{"compound": "TiAl6", "space_group": "C2/m", "method": "DFT (LDA)", "average DOS within approximately ±0.2 eV of the Fermi level [states/eV per atom]": 0.695}
{"compound": "ordered Sb2S1.5Se0.5Te", "space_group": "R3m", "method": "DFT (LDA)", "theoretical largest energy gap near the Fermi level [eV]": 0.208, "theoretical ε(lowest unoccupied) − ε(highest occupied) [eV]": 0.208}